{"compound": "Fe3AlSi2", "space_group": "P4/mmm", "system": "(111) surface, no spin", "method": "DFT-r2SCAN", "workfunction [eV]": 4.73}
{"compound": "Sc4AsS4", "space_group": "No. 87", "system": "(130) facet", "method": "DFT-r2SCAN", "workfunction [eV]": 3.70}
{"compound": "Rh5Nb2", "space_group": "No. 65", "system": "(151) facet", "method": "DFT-r2SCAN", "workfunction [eV]": 4.74}
{"compound": "ZnPtGe", "space_group": "No. 62", "system": "(112) facet", "method": "DFT-r2SCAN", "workfunction [eV]": 4.56}
{"compound": "NiVP", "space_group": "No. 62", "system": "(013) facet", "method": "DFT-r2SCAN", "workfunction [eV]": 4.35}
{"compound": "NiFe5", "space_group": "No. 65", "system": "(110) facet", "method": "DFT-r2SCAN", "workfunction [eV]": 3.81}
{"compound": "Pb2Pt", "space_group": "No. 225", "system": "(110) facet", "method": "DFT-r2SCAN", "workfunction [eV]": 3.99}
{"compound": "ErNi2Si2", "space_group": "I4/mmm", "system": "(105) surface, no spin", "method": "DFT-r2SCAN", "workfunction [eV]": 3.99}
{"compound": "YLi4As2", "space_group": "No. 166", "system": "(0001) facet", "method": "DFT-PBEsol", "workfunction [eV]": 2.18}
{"compound": "Bi2Pd4Ba", "space_group": "No. 140", "system": "(110) facet", "method": "DFT-r2SCAN", "workfunction [eV]": 2.31}
{"compound": "AlBeTa4", "space_group": "No. 124", "system": "(110) facet", "method": "DFT-r2SCAN", "workfunction [eV]": 3.91}
{"compound": "La5B2N6", "space_group": "No. 12", "system": "(311) facet", "method": "DFT-r2SCAN", "workfunction [eV]": 1.64}
{"compound": "BiTlTi6", "space_group": "No. 200", "system": "(210) facet", "method": "DFT-r2SCAN", "workfunction [eV]": 3.88}
{"compound": "Sr2NbO4", "space_group": "I4/mmm", "system": "(001) surface", "method": "DFT-r2SCAN", "workfunction [eV]": 2.21}
{"compound": "AlZr4C2", "space_group": "No. 63", "system": "(023) facet", "method": "DFT-r2SCAN", "workfunction [eV]": 3.55}
{"compound": "GaCo2Fe8", "space_group": "No. 12", "system": "(201) facet", "method": "DFT-r2SCAN", "workfunction [eV]": 4.11}
{"compound": "Al2La2Ge3", "space_group": "No. 12", "system": "(111) facet", "method": "r2SCAN+rVV10", "workfunction [eV]": 2.93}
{"compound": "Ta2La3N6", "space_group": "No. 139", "system": "(102) facet", "method": "DFT-r2SCAN", "workfunction [eV]": 2.83}
{"compound": "InSbTe3", "space_group": "No. 11", "system": "(001) facet", "method": "r2SCAN+rVV10", "workfunction [eV]": 5.11}
{"compound": "In5Pd2Sc4", "space_group": "No. 10", "system": "(10-1) facet", "method": "DFT-r2SCAN", "workfunction [eV]": 4.48}
{"compound": "La5Se4I", "space_group": "No. 166", "system": "(0001) facet", "method": "DFT-r2SCAN", "workfunction [eV]": 3.44}
{"compound": "Cu3Ge", "space_group": "No. 221", "system": "(221) facet", "lab value": "Cu3Ge (ε1 (orthorhombic), Pmmn): work function = 4.47 eV (film, epitaxial on c-plane sapphire, twinned, average over surface, KPFM)", "method": "DFT-r2SCAN", "workfunction [eV]": 4.65}
{"compound": "RhTiAs", "space_group": "No. 62", "system": "(112) facet", "method": "DFT-r2SCAN", "workfunction [eV]": 4.44}
{"compound": "OsGe2", "space_group": "No. 12", "system": "(20-1) facet", "method": "DFT-r2SCAN", "workfunction [eV]": 4.90}